Simulation summary

* hexagonal Nb2VN3 [P-6m2], under 4 GPa: DFT-PBE density of electronic states g(E) within roughly 0.2 eV on either side of the Fermi level 0.144 states/eV per atom
* rhombohedral CuGaOTe [R3m], under 2 GPa: DFT-r2SCAN density of electronic states g(E) within roughly 0.2 eV on either side of the Fermi level 0.371 states/eV per atom
* hexagonal SnMoSe4 [P-6m2], lattice fixed to that of SnMoS4: DFT (LDA) density of electronic states g(E) within roughly 0.2 eV on either side of the Fermi level 0.406 states/eV per atom
* SrMnSi2 [I4/mmm], at 4 GPa: DFT-PBEsol density of electronic states g(E) within roughly 0.2 eV on either side of the Fermi level 0.667 states/eV per atom, degree of spin polarisation around EF -30.06 %, largest on-site spin moment 1.996 Bohr magnetons
* monoclinic ordered Zr0.5Ti0.5Se2 [P2/m], (100) in-plane biaxial strain of +2.4%, no out-of-plane cell relaxation: PBE+D3(BJ) density of electronic states g(E) within roughly 0.2 eV on either side of the Fermi level 0.178 states/eV per atom, ΔE vs. the undeformed cell 9.921 meV/atom, mean in-plane stress (negative in compression) 2.949 GPa
* tetragonal Fe6PtCu [P4/mmm]: DFT-r2SCAN density of electronic states g(E) within roughly 0.2 eV on either side of the Fermi level 0.847 states/eV per atom, degree of spin polarisation around EF -70.23 %, largest on-site spin moment 2.999 Bohr magnetons
* Sr2TiRuO6 [I4/m], -3.6% biaxial strain in the (100) plane, other dimensions held: DFT-PBE (remark: doubtful) density of electronic states g(E) within roughly 0.2 eV on either side of the Fermi level 0.259 states/eV per atom, ΔE vs. the undeformed cell 45.94 meV/atom
* CuZr [Cm]: DFT-PBE density of electronic states g(E) within roughly 0.2 eV on either side of the Fermi level 0.994 states/eV per atom
* BC8 Ge: optB86b-vdW density of electronic states g(E) within roughly 0.2 eV on either side of the Fermi level 0.203 states/eV per atom
* orthorhombic ordered PtGe0.5Si0.5 [Pmc21]: DFT-PBE density of electronic states g(E) within roughly 0.2 eV on either side of the Fermi level 0.248 states/eV per atom
* Sc6CoTe2 [P-62m], -1% uniaxial strain along [0001]: DFT-PBE density of electronic states g(E) within roughly 0.2 eV on either side of the Fermi level 1.232 states/eV per atom
* ScZrRu3Ni3 [P-4m2], at 5 GPa: DFT-r2SCAN density of electronic states g(E) within roughly 0.2 eV on either side of the Fermi level 0.900 states/eV per atom